Simulation summary

compound; space group; system; theory; remark; result
WGe₂; Cmcm, No. 63; -; PBEsol; -; heat of formation 0.18 eV atom⁻¹
TlHf₂C MAX phase(101̄0) surface; -; 11.5 Å film; r²SCAN; -; surface energy σ 2.41 J/m2
Cr₂YbSi₂(1 0 0) surface; I4/mmm, No. 139; 7.4 Å film; r²SCAN; doubtful; surface energy σ 1.32 J/m2
NaO4I; C2/c; Mg substituting for Na, 1 in 4; SCAN; doubtful: it includes the strain energy of another functional's geometry; substitution energy -1.28 eV
tetragonal WCoSr₂O₆(1 0 0) surface; -; 8.3 Å film; LDA; not the ground state; electron work function 4.14 eV
Au₂GeBi₂; P1̄, No. 2; -; HSE06; doubtful: it includes the strain energy of another functional's geometry; heat of formation 0.08 eV atom⁻¹
Pt₃SrSi₂(101̄0) surface; P6₃/mmc, No. 194; 3.6 Å film; HSE06; -; density of states N(E) averaged over approximately E_F ± 0.2 eV 0.552 states/eV per atom
Ni₂Ti₄P₃; Amm2, No. 38; neutral Ti vacancy (V_Ti) (site 3 of 3), 36-atom cell, from the pure elements; r²SCAN+rVV10; -; E_f 2.91 eV